Computed values

[MACE-MPA-0 (machine-learned potential)] GeSi11 (Cm), neutral Si vacancy defect (site 9 of 11), in the silicon-rich limit, using a cell of 36 atoms: energy of formation = 2.75 eV
[DFT (PBEsol)] MgScSe2I (I-4m2), neutral I vacancy defect, 25 atoms per supercell, pure elements as reference: energy of formation = 3.07 eV
[DFT (PBE)] ordered InAs0.5Sb0.5 (P3m1), neutral In-on-Sb antisite defect, referenced to the elemental phases, 36 atoms per supercell, biaxial ε∥ = +1% in (0001) (remark: doubtful): energy of formation = 1.19 eV
[SevenNet-0 (machine-learned potential)] HfPtS2Se2 (Pm), neutral S-on-Se antisite defect (next to 1 Hf and 2 Pt), 24 atoms per supercell, pure elements as reference (remark: doubtful: it includes the strain energy of another functional's geometry): energy of formation = -0.13 eV
[DFT (PBEsol)] MgZnO2 (R-3m), neutral O vacancy, 28-atom cell, from the pure elements: energy of formation = 5.14 eV
[PET-OMat-S (machine-learned potential)] ordered NbS1.5Te0.5 (Pmn21), neutral Nb vacancy defect (5-fold site), 24 atoms per supercell, pure elements as reference (remark: doubtful: it includes the strain energy of another functional's geometry): energy of formation = 4.07 eV
[SevenNet-0 (machine-learned potential)] SnSi2CGe2 (P3m1), neutral Sn vacancy defect, 24 atoms per supercell, pure elements as reference: energy of formation = 2.42 eV
[rev-vdW-DF2] MoReSn2S8 (Pmm2), neutral Re-on-Sn antisite (site 1 of 2), 24-atom cell, from the pure elements: energy of formation = -0.45 eV
[DFT (PBE)] Cu (I4/mmm), neutral native Cu interstitial, referenced to the elemental phases, 27 atoms per supercell, biaxial ε∥ = -0.8% in (001) (remark: doubtful): energy of formation = 4.51 eV
[PET-OMat-S (machine-learned potential)] GaAl6P7 (Cm), neutral Al-on-P antisite defect (site 7 of 7), 42 atoms per supercell, pure elements as reference: energy of formation = 4.05 eV
[DFT (PBE)] LaIn3 (Pm-3m), neutral In-on-La antisite, 32-atom cell, La-rich: energy of formation = 3.37 eV
[MACE-MPA-0 (machine-learned potential)] ordered Hf0.5Ti0.5O2 (P21212), neutral O vacancy defect (next to 2 Hf and 1 Ti), 24 atoms per supercell, pure elements as reference: energy of formation = 5.61 eV
[DFT-LDA] ordered In0.5Ga0.5P0.75As0.25 (Pmm2), neutral In vacancy defect (next to 2 As and 2 P), 32 atoms per supercell, pure elements as reference (remark: doubtful: it includes the strain energy of another functional's geometry): energy of formation = 3.61 eV
[r2SCAN meta-GGA] ordered Mg0.2Zn0.8O (Cm), neutral O vacancy defect (site 2 of 5), 30 atoms per supercell, pure elements as reference (remark: doubtful: it includes the strain energy of another functional's geometry): energy of formation = 5.32 eV
[SevenNet-0 (machine-learned potential)] RhCo (R-3m), neutral Co vacancy defect, in the rhodium-rich limit, using a cell of 32 atoms: energy of formation = 1.15 eV
[DFT (PBEsol)] ordered Si0.5Ge2.5N4 (Cc), neutral Ge vacancy defect (site 5 of 5), 28 atoms per supercell, pure elements as reference: energy of formation = 9.39 eV
[PW91] TaWAl10 (P312), neutral Ta-on-Al antisite defect (site 2 of 5), 36 atoms per supercell, pure elements as reference (remark: doubtful: it includes the strain energy of another functional's geometry): energy of formation = -0.32 eV
[r2SCAN+rVV10] ordered Sc0.5In0.25Al0.25N (Pmm2), neutral Al-on-In antisite defect, 32 atoms per supercell, pure elements as reference (remark: doubtful: it includes the strain energy of another functional's geometry): energy of formation = -2.90 eV
[DFT-LDA] GeBiSb3Te7 (P3m1), neutral Te vacancy defect (site 2 of 7), 36 atoms per supercell, pure elements as reference (remark: doubtful: it includes the strain energy of another functional's geometry): energy of formation = 2.01 eV
[PET-OMat-S (machine-learned potential)] AlSb (P3m1), neutral Al-on-Sb antisite defect, (0001) biaxial strain ε = +0.8%, 36-atom cell, Al-rich limit: energy of formation = 1.89 eV
[MACE-MPA-0 (machine-learned potential)] Mo2N (P63/mmc), neutral interstitial C atom, in the molybdenum-rich limit, using a cell of 24 atoms: energy of formation = -0.03 eV
[DFT (PBEsol)] Ge5Si9 (R3m), neutral Ge vacancy defect (site 2 of 5), in the silicon-rich limit, using a cell of 42 atoms (remark: doubtful): energy of formation = 2.76 eV
[MACE-MPA-0 (machine-learned potential)] WMoN2 (P3m1), neutral Mo vacancy, 36-atom cell, from the pure elements: energy of formation = 1.21 eV
[DFT-LDA] TiNiGe (Pnma), neutral Ge vacancy, 24-atom cell, from the pure elements (remark: doubtful: it includes the strain energy of another functional's geometry): energy of formation = 3.95 eV
[DFT (PBEsol)] TiSiN2O (Cc), neutral Si-on-Ti antisite, 40-atom cell, from the pure elements: energy of formation = 0.52 eV
[PBE+D3(BJ)] ordered W0.5Mo0.5Se2 (P-6m2), neutral Se vacancy defect (next to 3 Mo), referenced to the elemental phases, 24 atoms per supercell, biaxial ε∥ = -1.2% in (0001): energy of formation = 3.02 eV
[r2SCAN meta-GGA] PaBr4 (I41/amd), neutral Pa vacancy, 30-atom cell, Br-rich (remark: doubtful: it includes the strain energy of another functional's geometry): energy of formation = -3.50 eV
[LAK] BaPtSb (P-6m2), neutral native Sb interstitial, 24 atoms per supercell, pure elements as reference (remark: doubtful: it includes the strain energy of another functional's geometry): energy of formation = 2.24 eV
[vdW-DF] Ge7Si5 (P1), neutral Ge vacancy defect (site 2 of 7), in the silicon-rich limit, using a cell of 24 atoms (remark: doubtful: it includes the strain energy of another functional's geometry): energy of formation = 2.60 eV
[SevenNet-0 (machine-learned potential)] TaP4 (C2/c), neutral P vacancy (next to 3 P and 1 Ta), 30-atom cell, Ta-rich: energy of formation = 0.76 eV
[revTPSS] ordered In0.5Ga0.5P0.5Sb0.5 (R3m), neutral Ga-on-In antisite defect, biaxially strained by -0.75% in the (0001) plane (ordered-cell indices), supercell of 28 atoms, chemical potentials of the pure elements (remark: doubtful: it includes the strain energy of another functional's geometry): energy of formation = -0.20 eV
[r2SCAN+rVV10] Cd2Al3CrS8 (R-3m), neutral interstitial N atom, 28 atoms per supercell, pure elements as reference (remark: doubtful: it includes the strain energy of another functional's geometry): energy of formation = 2.60 eV